The reaction H(g) + H* → H2(g) (abstraction by a radical) at a surface Si atom on H-covered Si(001)-2×1, strained by +3.0% in its plane (2.51 nm² cell) was studied in r²SCAN+rVV10, where its zero-point correction to the reaction energy (from the separated reactants to the separated products) equals 0.06 eV.